* NaCl-type strontium oxide: r2SCAN+D4 mean electronic relative permittivity 3.519, long-wavelength refractive index (mean over directions) 1.876, birefringence (extraordinary less ordinary index) 0.000 [experimental value: electronic permittivity = 3.31 (NaCl type), refractive index = 1.856 (rock-salt, at 656 nm)]
* NaH$_{3}$N$_{3}$C$_{3}$O$_{3}$Cl [R3m]: HLE16 mean electronic relative permittivity 2.086, long-wavelength refractive index (mean over directions) 1.444, birefringence (extraordinary less ordinary index) -0.236
* Li$_{2}$MgZnAs$_{2}$ [P$\bar{4}$m2], 1/1 superlattice: PBEsol (remark: doubtful) mean electronic relative permittivity 10.24, mean lattice thermal conductivity at 300 K 5.204 W/(m K), lattice thermal conductivity across the c axis at 300 K 5.574 W/(m K), lattice thermal conductivity along the c axis at 300 K 4.464 W/(m K), mean lattice thermal conductivity at 300 K with a single isotope of each element 5.355 W/(m K), long-wavelength refractive index (mean over directions) 3.199
* LaInS$_{3}$ [Pnma]: r2SCAN mean electronic relative permittivity 7.357, long-wavelength refractive index (mean over directions) 2.712
* SnGeSeTe [P21/m]: AK13 (remark: doubtful) mean electronic relative permittivity 14.23, long-wavelength refractive index (mean over directions) 3.773
* SrPbF6 [R-3]: PBEsol mean electronic relative permittivity 2.060, long-wavelength refractive index (mean over directions) 1.435, birefringence (extraordinary less ordinary index) 0.004
* Na$_{2}$ZnGeSeS$_{3}$ [Cm], lattice fixed to that of Na$_{2}$ZnSnSeS$_{3}$: PBEsol (remark: doubtful) mean electronic relative permittivity 4.907, long-wavelength refractive index (mean over directions) 2.215
* Be$_{2}$Zn$_{2}$Te$_{3}$S [Pm]: PBEsol (remark: doubtful) mean electronic relative permittivity 7.931, long-wavelength refractive index (mean over directions) 2.816
* CdInGaSe$_{2}$Te$_{2}$ [C2], -2.4% axial strain in the [001] direction: PBEsol (remark: doubtful) mean electronic relative permittivity 9.185, long-wavelength refractive index (mean over directions) 3.031
* Ca2SF2 [I4/mmm]: PBEsol mean electronic relative permittivity 3.983, long-wavelength refractive index (mean over directions) 1.996, birefringence (extraordinary less ordinary index) -0.190
* CuCdVO$_{4}$ [Cmcm]: r2SCAN+D3(BJ) (remark: doubtful) mean electronic relative permittivity 5.889, long-wavelength refractive index (mean over directions) 2.427
* Ga2SeS2 [Imm2]: r2SCAN+D4 (remark: doubtful) mean electronic relative permittivity 5.911, long-wavelength refractive index (mean over directions) 2.431
* β-gallium oxide, ε$_{biax}$ = +1.5% in the (010) plane: r2SCAN+D3(BJ)-ATM mean electronic relative permittivity 3.812, long-wavelength refractive index (mean over directions) 1.952 [experimental value: unstrained Ga2O3 (C2/m): refractive index = 1.93; unstrained Ga2O3 (β, C2/m): electronic permittivity = 3.53]
* Cs$_{2}$SeF$_{2}$Br$_{4}$ [I4/mmm]: r2SCAN+D3(BJ)-ATM mean electronic relative permittivity 3.414, long-wavelength refractive index (mean over directions) 1.848, birefringence (extraordinary less ordinary index) -0.356
* Al$_{5}$As$_{2}$Sb$_{3}$ [I$\bar{4}$m2]: PBEsol (remark: doubtful) mean electronic relative permittivity 11.21, mean lattice thermal conductivity at 300 K 23.32 W/(m K), lattice thermal conductivity across the c axis at 300 K 27.06 W/(m K), mean lattice thermal conductivity at 300 K with a single isotope of each element 23.59 W/(m K), long-wavelength refractive index (mean over directions) 3.348
* C [Fd-3m]: PBEsol mean electronic relative permittivity 5.873, long-wavelength refractive index (mean over directions) 2.424, birefringence (extraordinary less ordinary index) 0.000 [experimental value: electronic permittivity = 5.7 (diamond, square of refractive index), refractive index = 2.419 (diamond, visible); C (graphite, P63/mmc): size of the birefringence = 0.5 (single crystal)]
* BaSr$_{2}$O$_{3}$ [Cmcm]: r2SCAN+D3(BJ) mean electronic relative permittivity 3.864, long-wavelength refractive index (mean over directions) 1.966
* Mg3Zr2TiN6 [C2/m]: PBEsol mean electronic relative permittivity 9.770, long-wavelength refractive index (mean over directions) 3.126
* K$_{2}$ThCu$_{2}$S$_{4}$ [C2/m], ε$_{biax}$ = +1.5% in the (100) plane: PBEsol (remark: doubtful) mean electronic relative permittivity 5.975, long-wavelength refractive index (mean over directions) 2.444
* CsRb$_{5}$Au$_{2}$C$_{8}$N$_{8}$ [P1]: PBEsol (remark: doubtful: the cell isn't fully relaxed) mean electronic relative permittivity 2.677, long-wavelength refractive index (mean over directions) 1.636
* Ba3As3P3N8O6 [P1]: PBEsol (remark: doubtful: the cell isn't fully relaxed) mean electronic relative permittivity 4.125, long-wavelength refractive index (mean over directions) 2.031
* Ra$_{2}$YBiO$_{6}$ [C2/m]: PBEsol mean electronic relative permittivity 4.921, long-wavelength refractive index (mean over directions) 2.218
* Cd$_{2}$Pb$_{2}$SSe$_{2}$Te [Amm2]: PBEsol (remark: doubtful) mean electronic relative permittivity 8.559, long-wavelength refractive index (mean over directions) 2.926
* Zn$_{2}$Si$_{2}$PAs$_{3}$ [C2]: r2SCAN mean electronic relative permittivity 10.58, long-wavelength refractive index (mean over directions) 3.253
* Na2CdSnS4 [I-4]: r2SCAN+D3(BJ) mean electronic relative permittivity 4.150, long-wavelength refractive index (mean over directions) 2.037, birefringence (extraordinary less ordinary index) 0.033
* Na$_{4}$H$_{4}$TeS$_{3}$ [Cm]: PBEsol (remark: doubtful) mean electronic relative permittivity 6.169, long-wavelength refractive index (mean over directions) 2.484
* Pt$_{2}$IBr$_{3}$ [P1]: PBEsol (remark: doubtful) mean electronic relative permittivity 8.704, long-wavelength refractive index (mean over directions) 2.950
* InAl$_{2}$N$_{3}$ [P3m1]: PBEsol (remark: doubtful) mean electronic relative permittivity 5.690, long-wavelength refractive index (mean over directions) 2.385
* SrAu2O2 [I41/amd]: r2SCAN+D3(BJ)-ATM mean electronic relative permittivity 6.222, long-wavelength refractive index (mean over directions) 2.494
* CdZn$_{3}$TeSe$_{3}$ [Pm]: PBEsol (remark: doubtful) mean electronic relative permittivity 8.141, long-wavelength refractive index (mean over directions) 2.853
* isokite (CaMgPO$_{4}$F): PBEsol mean electronic relative permittivity 2.789, long-wavelength refractive index (mean over directions) 1.670 [experimental value: refractive index = 1.594 (isokite, at 589 nm, monoclinic)]
* HfTi$_{2}$GeC$_{4}$ [P3m1]: EV93 (remark: doubtful) mean electronic relative permittivity 15.00, long-wavelength refractive index (mean over directions) 3.873